Calculated properties

When the reaction Al* + 3 F* + 2 Al(CH3)3(g) → Al vacancy + 3 AlF(CH3)2(g) at a top Al atom (originally bonded to 5 F) on α-AlF$_{3}$ (11$\bar{2}$0) surface (simulation cell with a 1.39 nm² cross-section parallel to the surface) is calculated with ωB97M-V//r2SCAN+rVV10 (remark: r2SCAN+rVV10 missed its lab check on which materials etch), the overall reaction energy per removed atom is 3.50 eV.
We ran RPBE//r2SCAN+rVV10 on the reaction Cr* + 3 Hacac(g) → Cr vacancy holding 3 H + Cr(acac)3(g) at a top Cr atom (originally bonded to 5 O) on bare Cr2O3(01-12) (1.32 nm² cell) (remark: r2SCAN+rVV10 missed its lab check on which materials etch) and found that its overall reaction energy per removed atom is -1.28 eV.
When the reaction Al* + 3 F* + CH4(g) → Al vacancy + AlF2(CH3)(g) + HF(g) at a top Al atom (originally bonded to 2 O and 2 F) on amorphous Al2O3 with 7.2 F per nm² (1.11 nm² cell) is calculated with r2SCAN+rVV10 (remark: this method missed its lab check on which materials etch; one patch of a glass that a learned potential made; the surface is metastable, as it has a lower form), the overall reaction energy per removed atom is 5.09 eV.
When the reaction Ga* + 3 F* + Hhfac(g) → GaF2(hfac)(g) + HF(g) at the added Ga atom (originally bonded to 6 F) on GaF$_{3}$(01$\bar{1}$2) carrying one additional GaF$_{3}$ formula unit (simulation cell with a 2.01 nm² cross-section parallel to the surface) is calculated with ωB97M-V//r2SCAN+rVV10 (remark: r2SCAN+rVV10 missed its lab check on which materials etch), the overall reaction energy per removed atom is 1.96 eV.
We ran HSE06-D3(BJ)//r2SCAN+rVV10 on the reaction Zr* + 4 F* + 3 Al(CH3)3(g) → ZrF(CH3)3(g) + 3 AlF(CH3)2(g) at the added Zr atom (originally bonded to 6 F) on β-ZrF$_{4}$(100) bearing one additional ZrF$_{4}$ unit (simulation cell with a 1.54 nm² cross-section parallel to the surface) (remark: r2SCAN+rVV10 missed its lab check on which materials etch) and found that its overall reaction energy per removed atom is 2.58 eV.
We ran rev-vdW-DF2//r2SCAN+rVV10 on the etch reaction 1/2 La2O3(s) + 3 Hacac(g) → La(acac)3(g) + 1.5 H2O(g) of bulk La2O3 (P-3m1) (remark: only r2SCAN+rVV10 has a lab check's verdict) and found that its overall reaction energy per removed atom is -0.26 eV.
We ran RPBE//r2SCAN+rVV10 on the etch reaction CuCl2(s) + DME(g) → CuCl2(DME)(g) (DME = 1,2-dimethoxyethane) of bulk CuCl2 (C2/m) (remark: only r2SCAN+rVV10 has a lab check's verdict) and found that its overall reaction energy per removed atom is 0.30 eV.
When the reaction Hf* + 4 F* + 3 HCl(g) → Hf vacancy + HfFCl3(g) + 3 HF(g) at a top Hf atom (originally bonded to 5 F and 1 O) on amorphous HfO2 with 6.7 F per nm² (1.19 nm² cell) is calculated with RPBE//r2SCAN+rVV10 (remark: r2SCAN+rVV10 missed its lab check on which materials etch; one patch of a glass that a learned potential made; the surface is metastable, as it has a lower form), the overall reaction energy per removed atom is 2.18 eV.
We ran RPBE//r2SCAN+rVV10 on the etch reaction ZrF4(s) + THF(g) → ZrF4(THF)(g) of bulk crystalline ZrF$_{4}$ (C2/c) (remark: only r2SCAN+rVV10 has a lab check's verdict) and found that its overall reaction energy per removed atom is -0.11 eV.
When the reaction Mn* + 2 Cl* + CO(g) → Mn vacancy + MnCl2(CO)(g) at a top Mn atom (originally bonded to 5 Cl) on MnCl$_{2}$ (10$\bar{1}$4) surface (simulation cell with a 1.58 nm² cross-section parallel to the surface) is calculated with rev-vdW-DF2//r2SCAN+rVV10 (remark: not checked against measurements), the overall reaction energy per removed atom is 1.94 eV.
We ran ωB97M-V//r2SCAN+rVV10 on the reaction Ga* + 3 F* + HBr(g) → Ga vacancy + GaF2Br(g) + HF(g) at a top Ga atom (originally bonded to 3 F and 2 O) on surface-fluorinated β-Ga$_{2}$O$_{3}$(010), 11.6 F nm⁻² (simulation cell with a 1.37 nm² cross-section parallel to the surface) (remark: r2SCAN+rVV10 missed its lab check on which materials etch; the surface is metastable, as it has a lower form) and found that its overall reaction energy per removed atom is 4.33 eV.
We ran rev-vdW-DF2//r2SCAN+rVV10 on the reaction Hf* + 4 F* + 2 HBr(g) → HfF2Br2(g) + 2 HF(g) at the added Hf atom (originally bonded to 6 F) on HfF$_{4}$(100) carrying one additional HfF$_{4}$ formula unit (simulation cell with a 1.52 nm² cross-section parallel to the surface) (remark: r2SCAN+rVV10 missed its lab check on which materials etch) and found that its overall reaction energy per removed atom is 1.83 eV.
When the etch reaction MgCl2(s) + 2 CF3COOH(g) → Mg(CF3COO)2(g) + 2 HCl(g) of bulk crystalline MgCl$_{2}$ (R-3m) is calculated with rev-vdW-DF2//r2SCAN+rVV10 (remark: only r2SCAN+rVV10 has a lab check's verdict), the overall reaction energy per removed atom is 1.91 eV.
We ran rev-vdW-DF2//r2SCAN+rVV10 on the reaction La* + 3 F* + Hhfac(g) → La vacancy + LaF2(hfac)(g) + HF(g) at a top La atom (originally bonded to 9 F) on LaF$_{3}$ (0001) surface (simulation cell with a 1.33 nm² cross-section parallel to the surface) (remark: r2SCAN+rVV10 missed its lab check on which materials etch) and found that its overall reaction energy per removed atom is 4.88 eV.
When the reaction Zn* + 2 Hdmae(g) → Zn vacancy holding 2 H + Zn(dmae)2(g) (dmae = 2-dimethylaminoethoxide) at a top Zn atom (originally bonded to 3 O) on clean (10$\bar{1}$0) facet of wurtzite-structure ZnO (simulation cell with a 1.34 nm² cross-section parallel to the surface) is calculated with HSE06-D3(BJ)//r2SCAN+rVV10 (remark: r2SCAN+rVV10 missed its lab check on which materials etch), the overall reaction energy per removed atom is -0.05 eV.
We ran r2SCAN+rVV10 on the etch reaction SnO2(s) + 4 Hhfac(g) → Sn(hfac)4(g) + 2 H2O(g) of bulk crystalline SnO$_{2}$ (P42/mnm) and found that its overall reaction energy per removed atom is 0.43 eV.